Calculated properties

CsClF6 (R-3m), -2% uniaxial strain along [11-20] | LDA | volume 15.9 Å³/atom
WPt4Al3 (P4/mmm, no. 123) | EAM (force field) (remark: doubtful: it relaxed to a cell whose proportions differ from the given one's by over 8%) | lowest optical phonon at the zone centre (negative if imaginary) 36.78 cm⁻¹
Au2HgGeS2Te2 (C2), on the lattice of Ag2HgGeS2Te2 | HSE06 | computed band gap 1.58 eV
KGeO6I (P312, no. 149) | SevenNet-0 (machine-learned potential) | elastic constant C44 13.83 GPa | Poisson's ratio (Hill average) 0.295 | longitudinal speed of sound in a polycrystal 4.770 km/s | transverse speed of sound in a polycrystal 2.572 km/s | elastic Debye temperature 343.7 K
Au3SnSb2 (I4/mmm) | PBEsol | formation energy -0.10 eV/atom
CdPb5Se3Te3 (P3m1, no. 156) | PBEsol | formation energy -0.31 eV/atom
HfPdCoSi2 (I-4m2, no. 119) | PBEsol | bulk modulus 192 GPa
InGaV2O8 (C2/m) | SevenNet-l3i5 (machine-learned potential) | volume 13.2 Å³/atom
CsIn3Br4 (Cmmm, no. 65) | rev-vdW-DF2 | formation energy -1.15 eV/atom
Ca6SnO8 (Fm-3m, no. 225), at 1.5 GPa | r2SCAN | computed smallest direct gap 3.891 eV
Ba2LaRuO6 (P-1, no. 2), -0.5% biaxial strain in the (100) plane | r2SCAN+rVV10 (remark: not the ground state) | computed band gap 0.95 eV
GeHf2C3 (P3m1, no. 156) | r2SCAN | hole mass (harmonic mean over directions) 1.411 m_e